Calculations on an O vacancy with added H near the interface of orthorhombic Hf0.5Zr0.5O2(100) on amorphous Al2O3 (0.7 Å into the amorphous Al2O3 from interface 1) with HSE06 (remark: one site in one model; shallow levels aren't counted; the passivant doesn't stay bonded at the defect; its depth differs with its charge) yield a stable charge state (E_F at VBM of orthorhombic Hf0.5Zr0.5O2) of 3 e and a stable charge q for E_F at the CBM of orthorhombic Hf0.5Zr0.5O2 of 1 e.